{"compound": "rhombohedral Cr2CN", "space_group": "R-3m", "system": "spins ferromagnetic", "method": "AM05", "remark": "doubtful: it includes the strain energy of another functional's geometry", "formation energy [eV per atom]": -0.26}
{"compound": "SnTaS2Se2", "space_group": "P3m1", "method": "PBE+D3(BJ)", "formation energy [eV per atom]": -0.54}
{"compound": "orthorhombic ZnHgCdSe3", "space_group": "C222_1", "method": "PET-OMat-S (machine-learned potential)", "formation energy [eV per atom]": -0.49}
{"compound": "orthorhombic W2TeO9", "space_group": "Cmmm", "method": "PBE", "formation energy [eV per atom]": -1.67}
{"compound": "NbSbI", "space_group": "P3m1", "method": "LDA", "formation energy [eV per atom]": -0.28}
{"compound": "orthorhombic Co2Cs2O3", "space_group": "Pnma", "method": "PBE+U", "formation energy [eV per atom]": -1.39}
{"compound": "monoclinic indium(II) sulfide", "space_group": "C2/m", "method": "rev-vdW-DF2", "remark": "doubtful: it includes the strain energy of another functional's geometry", "formation energy [eV per atom]": -0.61, "observed": "InS (Pnnm): formation enthalpy -138.1 kJ/mol (298.15 K)"}
{"compound": "orthorhombic NiCoGeSi", "space_group": "Pmm2", "method": "PET-OMat-S (machine-learned potential)", "remark": "doubtful: it relaxed to a cell whose proportions differ from the given one's by over 8%", "formation energy [eV per atom]": -0.28}
{"compound": "tetragonal HgPb2SeTe2", "space_group": "I4mm", "method": "PBE", "formation energy [eV per atom]": -0.29}
{"compound": "SnSi5C6", "space_group": "Cm", "method": "PBE", "formation energy [eV per atom]": -0.05}
{"compound": "rhombohedral GeSi4C5", "space_group": "R3m", "method": "PBE", "formation energy [eV per atom]": -0.13}
{"compound": "monoclinic Al8Se5S3", "space_group": "Cm", "method": "PET-OMat-S+D3(BJ) (machine-learned potential)", "formation energy [eV per atom]": -0.74}
{"compound": "monoclinic CrCuOS", "space_group": "Pm", "method": "BLYP", "remark": "doubtful: it includes the strain energy of another functional's geometry", "formation energy [eV per atom]": -0.85}
{"compound": "hexagonal TiWO4", "space_group": "P-6m2", "method": "vdW-DF-C09", "formation energy [eV per atom]": -2.48}
{"compound": "Zr3GeO8", "space_group": "C2/m", "method": "MACE-MPA-0 (machine-learned potential)", "formation energy [eV per atom]": -3.01}
{"compound": "monoclinic Ti2P2As3Br3", "space_group": "Cm", "method": "PBE+D3(BJ)", "formation energy [eV per atom]": -0.48}
{"compound": "monoclinic PdPtTe2Se2", "space_group": "Pm", "method": "PBE", "remark": "doubtful: it includes the strain energy of another functional's geometry", "formation energy [eV per atom]": -0.33}
{"compound": "orthorhombic AuSe2NbO7", "space_group": "Cmcm", "method": "LDA", "remark": "doubtful: it includes the strain energy of another functional's geometry", "formation energy [eV per atom]": -1.41}
{"compound": "tetragonal ZnSn2HgO4", "space_group": "P4/nmm", "method": "PBE+D3(BJ)", "formation energy [eV per atom]": -0.93}
{"compound": "MoVSe4", "space_group": "Cmmm", "method": "r2SCAN+rVV10", "remark": "doubtful: it includes the strain energy of another functional's geometry", "formation energy [eV per atom]": -0.49}
{"compound": "orthorhombic AuPdLa2Si4", "space_group": "Amm2", "method": "r2SCAN+rVV10", "remark": "doubtful: it includes the strain energy of another functional's geometry", "formation energy [eV per atom]": -0.59}
{"compound": "hexagonal zinc monoselenide", "method": "PBE", "formation energy [eV per atom]": -0.70, "observed": "ZnSe (F-43m): formation enthalpy -163 kJ/mol (298 K)"}
{"compound": "hexagonal Au5Ba", "space_group": "P6/mmm", "method": "PBE", "formation energy [eV per atom]": -0.46}
{"compound": "trigonal B3PAsSb", "space_group": "P3m1", "method": "PBE", "formation energy [eV per atom]": 0.09}
{"compound": "tetragonal BiTl", "space_group": "P4/mmm", "method": "SevenNet-l3i5 (machine-learned potential)", "remark": "doubtful: it relaxed to a cell whose proportions differ from the given one's by over 8%", "formation energy [eV per atom]": -0.02}
{"compound": "Ga3Al3N4As2", "space_group": "Cm", "method": "PBE+D3(BJ)", "remark": "doubtful: it includes the strain energy of another functional's geometry", "formation energy [eV per atom]": -0.57}
{"compound": "hexagonal Ta2Zr3Si3", "space_group": "P6_3/mcm", "method": "PBEsol", "formation energy [eV per atom]": -0.84}
{"compound": "tetragonal SnCdO2", "space_group": "P4mm", "method": "r2SCAN", "remark": "doubtful: it includes the strain energy of another functional's geometry", "formation energy [eV per atom]": -1.14}
{"compound": "tetragonal Ni3Hf4As6P2", "space_group": "P-4m2", "method": "PBE", "formation energy [eV per atom]": -0.70}
{"compound": "trigonal AlGaNAs", "space_group": "P3m1", "method": "PET-MAD-S 1.6 (machine-learned potential)", "formation energy [eV per atom]": -0.46}
{"compound": "CaCu5-type Co5La", "space_group": "P6/mmm", "method": "rev-vdW-DF2", "remark": "doubtful: it includes the strain energy of another functional's geometry", "formation energy [eV per atom]": -0.02}
{"compound": "rhombohedral Pb3BiCs2", "space_group": "R-3m", "method": "PBEsol", "formation energy [eV per atom]": -0.23}